Simulation summary

When Cr3Si-type PtV3 (uniaxial strain ∥ [111]: -1%) is calculated with r2SCAN, the N(E) within ~0.2 eV of EF is 1.365 states/eV per atom, the strain energy Es is 1.007 meV atom⁻¹ and the uniaxial stress (+ tensile, − compressive) is -2.413 GPa.
When Al2Cd3P4 (C2/c) is calculated with rMS-RPBEl, the cell volume per atom is 22.6 A^3/atom.
When L21 Co2CrGe (ε_biax = -3% in the (110) plane) is calculated with MS2, the net magnetization is 1.00 Bohr magnetons per atom.
When Br5ClGeK2 (I4mm) is calculated with r2SCAN, the effective mass of electrons is 0.35 mₑ.
When N2PbSiSn4 (P2/m) is calculated with HSE06, the lowest zone-centre optic mode frequency (negative when imaginary) is -261.4 cm-1.
We ran LDA on Li2MoF6 (lithium hexafluoromolybdate(IV)) (P312) and found that its N(E) within ~0.2 eV of EF is 0.857 states/eV per atom, its near-EF spin polarization is 100 % and its maximum atom-resolved spin moment is 1.613 Bohr magnetons.
When CCuMnSc2 (P4/mmm) is calculated with r2SCAN (remark: not the ground state; doubtful), the lowest zone-centre optic mode frequency (negative when imaginary) is 75.26 cm-1.
We ran PET-OMat-S+D3(BJ) (machine-learned potential) on PbTe2Zn (R3m) (ε_biax = +2% in the (0001) plane) and found that its strain energy Es is 4.494 meV atom⁻¹ and its average in-plane normal stress (+ tensile, − compressive) is 0.982 GPa.
When CoPt4Zn (P4/mmm) is calculated with PET-OMat-S (machine-learned potential), the modulus of rigidity (Hill average) is 75.74 GPa, the Hill-averaged Young's modulus is 201.8 GPa, the C11 is 355.6 GPa, the C12 is 101.4 GPa, the C13 is 158.2 GPa and the C33 is 264.3 GPa.
We ran r²SCAN0 on AsGa3In3NP4 (P1) (ε_biax = -1.5% in the (010) plane) and found that its calculated band gap is 1.94 eV.
When AlAu6Zr (P4/mmm) is calculated with r2SCAN, the cell volume per atom is 17.8 A^3/atom.
When O8Sr2V3 (C2/m) is calculated with SCAN+rVV10, the net magnetization is 0.23 Bohr magnetons per atom.
When PdPtSi2 (Fm-3m) is calculated with RPA@r²SCAN (remark: doubtful: it includes the strain energy of another functional's geometry), the formation energy per atom is -0.18 eV per atom.
We ran r2SCAN on LaNiAl (P-62m) (+0.8% biaxial strain in the (0001) plane) and found that its N(E) within ~0.2 eV of EF is 0.712 states/eV per atom, its strain energy Es is 0.738 meV atom⁻¹ and its average in-plane normal stress (+ tensile, − compressive) is 0.559 GPa.
We ran HSE06 on Hf2Si2Ti (C2/m) and found that its calculated band gap is 0.00 eV.
We ran PET-OMat-S (machine-learned potential) on Ag2AlNi3 (C2/m) (remark: doubtful: the cell is unstable against strain in DFT) and found that its modulus of rigidity (Hill average) is 28.14 GPa, its Hill-averaged Young's modulus is 79.22 GPa, its isotropic Poisson ratio (VRH) is 0.408, its aggregate compressional wave velocity VP is 4.577 km s⁻¹, its speed of sound (shear waves, polycrystal) is 1.806 km s⁻¹ and its Debye temperature derived from elastic moduli is 256.3 K.